DFT-PBEsol run on W8Ge2GaSi13 [Imm2, orthorhombic], far pair (remark: doubtful: the reference from which the result counts may be unsound) finished: energy of the pair relative to the two isolated defects = 0.282 eV
MACE-MPA-0 (machine-learned potential) run on Ir9FeSn8 [C2/m, monoclinic], close pair finished: energy of the pair relative to the two isolated defects = -0.264 eV
DFT-HSE06 run on Cd5InHg2Zn4S12 [Cm], close pair (remark: doubtful: it includes the strain energy of another functional's geometry) finished: energy of the pair relative to the two isolated defects = 0.331 eV
PBEsol0 run on NbGa5Se9 [P1, triclinic], far pair (remark: doubtful: it includes the strain energy of another functional's geometry) finished: energy of the pair relative to the two isolated defects = -0.047 eV
r2SCAN+SOC run on TaTi9Rh6 [Cmmm], close pair (remark: doubtful: it includes the strain energy of another functional's geometry) finished: energy of the pair relative to the two isolated defects = 0.022 eV
DFT-PBEsol run on SrMo15 [Cmmm, orthorhombic], middle pair (remark: doubtful) finished: energy of the pair relative to the two isolated defects = 0.166 eV
PET-OMat-S (machine-learned potential) run on Zr6NiSi5 [C2/m, monoclinic], close pair finished: energy of the pair relative to the two isolated defects = 1.026 eV
DFT (LDA) run on Ge3Bi10Se2Te21 [P3, trigonal], far pair (remark: doubtful: it includes the strain energy of another functional's geometry) finished: energy of the pair relative to the two isolated defects = -0.314 eV
DFT-r2SCAN run on Rh9BiP5 [P2, monoclinic], far pair (remark: doubtful: it includes the strain energy of another functional's geometry) finished: energy of the pair relative to the two isolated defects = 0.247 eV
DFT-HSE06 run on Ti4Ag2Al9Fe [Cm, monoclinic], close pair (remark: doubtful: it includes the strain energy of another functional's geometry) finished: energy of the pair relative to the two isolated defects = 0.606 eV
PET-OMAD-S (machine-learned potential) run on TiSn3SAsSe6 [Cm, monoclinic], close pair (remark: doubtful: it includes the strain energy of another functional's geometry) finished: energy of the pair relative to the two isolated defects = -0.577 eV
PET-OMAD-S (machine-learned potential) run on Ge7SbSSe6Te [P1, triclinic], far pair (remark: doubtful: it includes the strain energy of another functional's geometry) finished: energy of the pair relative to the two isolated defects = 0.198 eV
SCAN+rVV10 run on LuIn8As9 [R3m], far pair (remark: doubtful: it includes the strain energy of another functional's geometry) finished: energy of the pair relative to the two isolated defects = -0.037 eV
DFT-HSE06 run on In2Al9GeAs2Sb10 [P3m1, trigonal], middle pair (remark: doubtful: it includes the strain energy of another functional's geometry) finished: energy of the pair relative to the two isolated defects = 0.021 eV
rVV10 run on In9Ga3SbSe11 [Cm, monoclinic], close pair (remark: doubtful: the reference from which the result counts may be unsound) finished: energy of the pair relative to the two isolated defects = -0.104 eV
DFT-HSE06 run on Ir4SeO7 [R-3, rhombohedral], close pair (remark: doubtful: it includes the strain energy of another functional's geometry) finished: energy of the pair relative to the two isolated defects = -0.690 eV
r2SCAN+D3(BJ) run on Nb9AlB17 [Cm, monoclinic], middle pair (remark: doubtful: it includes the strain energy of another functional's geometry) finished: energy of the pair relative to the two isolated defects = -0.465 eV
PET-OMat-S (machine-learned potential) run on Sc4In2Al2ON7 [R3m, rhombohedral], far pair (remark: doubtful: the cell, or its vacuum, may be too small for this result) finished: energy of the pair relative to the two isolated defects = 0.729 eV
DFT (LDA) run on Sc4InGaON5 [Cm, monoclinic], far pair (remark: doubtful: it includes the strain energy of another functional's geometry) finished: energy of the pair relative to the two isolated defects = 0.196 eV
PET-OMat-S (machine-learned potential) run on La3Pd3Ag3Al5Ga [P2, monoclinic], far pair finished: energy of the pair relative to the two isolated defects = -0.077 eV
DFT-HSE06 run on Hg7ZnAsTe7 [Cm], middle pair (remark: doubtful: it includes the strain energy of another functional's geometry) finished: energy of the pair relative to the two isolated defects = 0.088 eV
r2SCAN+D4 run on CdIn7Se8 [Pm, monoclinic], middle pair finished: energy of the pair relative to the two isolated defects = 0.129 eV
PET-OMat-S (machine-learned potential) run on Na3Ag3Mn3Te5S [P31m], middle pair (remark: not the ground state) finished: energy of the pair relative to the two isolated defects = -0.069 eV
MACE-MPA-0+D3(BJ) (machine-learned potential) run on In3TiGa5Sb9 [Cc, monoclinic], far pair finished: energy of the pair relative to the two isolated defects = -0.002 eV